Simulation summary

Calculations on EuPdGe3 (I4mm, #107) with DFT-r2SCAN yield an average Eu Bader charge of 1.39 e, an average Pd Bader charge of -0.79 e and an average Ge Bader charge of -0.20 e.

With DFT-r2SCAN, we obtain for Ba3Al2Si4 (C2/m) an average Ba Bader charge of 1.17 e, an average Al Bader charge of 1.57 e and an average Si Bader charge of -1.66 e.

Calculations on Mg16WAl12 (R3m, #160) with DFT-r2SCAN yield an average Mg Bader charge of 1.41 e, an average W Bader charge of -2.60 e and an average Al Bader charge of -1.66 e.

Calculations on La2AlCrS6 (P21/c, #14) with DFT-r2SCAN yield an average La Bader charge of 1.96 e, an average Al Bader charge of 2.36 e, an average Cr Bader charge of 1.42 e and an average S Bader charge of -1.28 e.

Calculations on Li2B2Se5 (C2/c, #15) with DFT-r2SCAN yield an average Li Bader charge of 0.89 e, an average B Bader charge of 0.85 e and an average Se Bader charge of -0.70 e.

Calculations on Rb2ZrBi2 (Ibam, #72) with r²SCAN+rVV10 yield an average Rb Bader charge of 0.75 e, an average Zr Bader charge of 1.43 e and an average Bi Bader charge of -1.47 e.

With DFT-r2SCAN, we obtain for Sc2PtAl3 (R-3m, #166) an average Sc Bader charge of 1.47 e, an average Pt Bader charge of -3.61 e and an average Al Bader charge of 0.23 e.

Calculations on CaAu6 (C2/c, #15) with DFT-r2SCAN yield an average Ca Bader charge of 1.50 e and an average Au Bader charge of -0.25 e.

With DFT-r2SCAN, we obtain for TaMn12 (Fmm2, #42) an average Ta Bader charge of 0.83 e and an average Mn Bader charge of -0.07 e.

With r²SCAN+rVV10, we obtain for C6H16Cl2P2Sn (P-1, #2) an average Sn Bader charge of 0.99 e, an average C Bader charge of -0.68 e, an average P Bader charge of 1.73 e, an average H Bader charge of 0.07 e and an average Cl Bader charge of -0.74 e.

Calculations on BaSr5Au6 (Cmmm, #65) with DFT-r2SCAN yield an average Ba Bader charge of 1.19 e, an average Sr Bader charge of 1.36 e and an average Au Bader charge of -1.33 e.

Calculations on K3YSb2O6 (P-3m1, #164) with DFT-r2SCAN yield an average K Bader charge of 0.84 e, an average Y Bader charge of 2.28 e, an average Sb Bader charge of 1.73 e and an average O Bader charge of -1.37 e.